Computed values

Calculations on intermetallic YPdAgIn (F-43m) with r²SCAN yield an interband ε2 at 3 eV of 8.3 and an interband ε2 at 5 eV of 8.2.
With r²SCAN, we obtain for ScGa2 (Imma) an interband ε2 at 3 eV of 18 and an interband ε2 at 5 eV of 12.